We ran PBEsol on monoclinic Pt-Pd compound PtPd5 (space group #12) and found that its density of states within about 0.2 eV of the Fermi level is 2.062 states/eV per atom. When monoclinic Co-Pd-Fe compound Co4PdFe (space group #8) is calculated with HSE06, the density of states within about 0.2 eV of the Fermi level is 0.341 states/eV per atom, the spin polarisation near the Fermi level is -40.38 % and the largest spin moment on one atom is 3.297 μB. We ran HSE06 on tetragonal Fe6InGe (iron indium germanide) (space group #123) (at the lattice parameters of Fe6AlGe) and found that its density of states within about 0.2 eV of the Fermi level is 0.326 states/eV per atom, its spin polarisation near the Fermi level is -25.68 % and its largest spin moment on one atom is 3.004 μB. We ran LDA on tetragonal Mn-Fe-Al compound MnFeAl (space group #107) and found that its density of states within about 0.2 eV of the Fermi level is 1.114 states/eV per atom, its mean Fermi velocity is 1.425 10⁵ m/s and its largest spin moment on one atom is 0.000 μB.